Calculated properties

* trigonal Nb<sub>3</sub>Si<sub>5</sub>C<sub>8</sub> (P3m1), +2.4% uniaxial strain parallel to [1-100]: r2SCAN meta-GGA volume 12.0 Å³ per atom
* hexagonal nickel diselenide (P6<sub>3</sub>mc): rVV10 theoretical bandgap energy 0.00 eV
* trigonal ordered Ga<sub>0.5</sub>Al<sub>0.5</sub>P<sub>0.5</sub>As<sub>0.5</sub> (P3m1): PET-MAD-S 1.6 (machine-learned potential) volume 21.6 Å³ per atom
* tetragonal Al<sub>4</sub>Co<sub>5</sub>Fe (P4/mmm): PBEsol+SOC theoretical bandgap energy 0.00 eV
* orthorhombic Ni<sub>4</sub>La<sub>2</sub>Mg<sub>3</sub>Ca (C222): r2SCAN meta-GGA ρ<sub>calc</sub> 5.024 g cm⁻³, ⟨d<sub>NN</sub>⟩ 2.646 angstrom, unit-cell parameter a 5.886 angstrom, unit-cell parameter b 11.94 angstrom, lattice parameter c 5.887 angstrom, average distance from the Ni site to its 9 nearest neighbors 2.894 angstrom
* monoclinic Ag<sub>3</sub>Au<sub>2</sub>Ni<sub>4</sub> (C2/m): r2SCAN meta-GGA ρ<sub>calc</sub> 12.29 g cm⁻³, ⟨d<sub>NN</sub>⟩ 2.649 angstrom, unit-cell parameter a 8.352 angstrom, unit-cell parameter b 3.940 angstrom, lattice parameter c 8.092 angstrom, conventional unit cell angle β 104.9 °
* trigonal Al<sub>2</sub>Nb<sub>4</sub>CN (P-31m): PET-OMat-S (machine-learned potential) (remark: without LO-TO splitting) highest Γ-point phonon frequency 628 cm^-1
* cubic SnMg<sub>6</sub>O<sub>8</sub> (Fm-3m), (001)-plane biaxial strain: -1.5%: GGA-PBEsol (remark: doubtful) harmonic average of the effective mass of holes over crystal directions 1.443 mₑ
* TiSSe (I212121), +2% uniaxial strain along [010], other dimensions held: GGA-PBEsol wavenumber of the lowest-lying optical phonon at the Brillouin zone centre (negative if imaginary) 51.08 cm^-1, average high-frequency dielectric constant 8.503, directionally averaged long-wavelength refractive index 2.916
* rhombohedral PbVO<sub>2</sub> (R-3m): HSE06 hybrid DFT ΔH<sub>f</sub> -1.85 eV atom⁻¹
* tetragonal Fe<sub>2</sub>Lu<sub>2</sub>O<sub>3</sub>Se<sub>2</sub> (I4/mmm): r2SCAN meta-GGA (remark: doubtful) ΔH<sub>f</sub> -2.18 eV atom⁻¹
* Sc3BiO7 (Cmcm): SevenNet-0 (machine-learned potential) ΔH<sub>f</sub> -2.59 eV atom⁻¹